Simulation summary

- Zr3TaTe8 [R-3m], neutral Te vacancy (next to 3 Zr), 24-atom cell: MS-PBEl density of states within about 0.4 eV of the Fermi level 0.538 states/eV per atom
- triclinic Ga₉SrZn₃ [P1̄, No. 2], neutral Ga vacancy (V(Ga)) (next to 10 Ga, 1 Sr and 3 Zn), 26-atom cell: SOGGA density of states within about 0.4 eV of the Fermi level 0.358 states/eV per atom
- trigonal GaIn₅N₅Sb [P3m1, No. 156], neutral N vacancy (V(N)) (site 2 of 5), 36-atom cell: r²SCAN density of states within about 0.4 eV of the Fermi level 0.151 states/eV per atom
- hexagonal AuIn [P6₃/mmc, No. 194], Hg on the In site (Hg(In)), 1 in 16: HSE03 density of states within about 0.4 eV of the Fermi level 0.379 states/eV per atom
- trigonal C₂NbTa [P31m, No. 157], neutral Nb vacancy (V(Nb)) (3-fold site), 36-atom cell: rMS-RPBEl density of states within about 0.4 eV of the Fermi level 0.370 states/eV per atom
- cubic RhSiV₆ [Pm3̄, No. 200], Ga on the Si site (Ga(Si)), 1 in 4: HISS density of states within about 0.4 eV of the Fermi level 0.637 states/eV per atom
- ScCoTiSi2 [C2/m]: r²SCAN density of states within about 0.4 eV of the Fermi level 0.588 states/eV per atom
- hexagonal HfMgPd₂ [P6₃/mmc, No. 194]: r²SCAN density of states within about 0.4 eV of the Fermi level 0.563 states/eV per atom
- triclinic Cr₅W [P1̄, No. 2]: LAK density of states within about 0.4 eV of the Fermi level 0.608 states/eV per atom
- orthorhombic Au₂Ba₅Ga [Fmmm, No. 69], Ag on the Au site (Ag(Au)), 1 in 8: r²SCAN density of states within about 0.4 eV of the Fermi level 0.976 states/eV per atom
- ZnVAlO4 [Imma], Ti substituting for V, 1 in 4: r²SCAN density of states within about 0.4 eV of the Fermi level 0.177 states/eV per atom, spin polarisation near the Fermi level 98.59 %, net spin moment of the cell 7 μB, largest spin moment on one atom 1.853 μB
- cubic AgAlAuY [F4̄3m, No. 216], neutral Ag-on-Al antisite (Ag(Al)), 32-atom cell: HSE density of states within about 0.4 eV of the Fermi level 0.336 states/eV per atom
- tetragonal RhRu₃Si₄Y₂ [P4̄m2, No. 115], neutral Rh-on-Ru antisite (Rh(Ru)) (site 3 of 3), 30-atom cell: r²SCAN density of states within about 0.4 eV of the Fermi level 0.403 states/eV per atom
- triclinic MoRh₄W [P1̄, No. 2]: BLYP density of states within about 0.4 eV of the Fermi level 0.773 states/eV per atom
- rhombohedral Au₄Ir₃La₈Pd [R3̄m, No. 166], neutral Pd-on-Au antisite (Pd(Au)) (site 1 of 2), 32-atom cell: MS-B86bl density of states within about 0.4 eV of the Fermi level 0.554 states/eV per atom
- orthorhombic CaGaPt₂Si [Cmme, No. 67]: r²SCAN-L density of states within about 0.4 eV of the Fermi level 0.523 states/eV per atom